Within r2SCAN+rVV10 with HSE06 band edges, Y on In's site in zinc-blende InAs (F-43m) (with the pure elements as reservoirs) (remark: not checked against measurements) is found to have a formation energy with the Fermi level at midgap of -1.25 eV and a favoured charge state with the Fermi energy at the middle of the band gap of 0.00 e.
Within rev-vdW-DF2 with HSE06 band edges, B_{In} in InAl7N8 (Cm) (an ordered alloy, with the pure elements as reservoirs) (remark: not checked against measurements) is found to have a formation energy with the Fermi level at midgap of -1.88 eV and a favoured charge state with the Fermi energy at the middle of the band gap of 0.00 e.
Mo_{B} in zinc-blende BP (with the pure elements as reservoirs) was studied in r2SCAN with HSE06 band edges (remark: not converged with the cell's size; not checked against measurements), where its formation energy with the Fermi level at midgap equals 5.00 eV and its favoured charge state with the Fermi energy at the middle of the band gap equals 0.00 e.
Within rev-vdW-DF2 with HSE06 band edges, Al_{i} in diamond (C) (with the pure elements as reservoirs) (remark: a lower state may be missing; not converged with the cell's size; not checked against measurements) is found to have a formation energy with the Fermi level at midgap of 17.21 eV and a favoured charge state with the Fermi energy at the middle of the band gap of -1 e.